Crystal  Case  Theory  Remark  E$_{seg}$ at the most favorable segregation site, relative to a substitutional site in bulk Mo (negative if bound) [eV]
Ar at the bcc-Mo Σ17 (530)[001] symmetric tilt grain boundary  one solute atom per 0.87 nm²  DFT (PBEsol)  the same calculation in r2SCAN missed its lab check  -1.64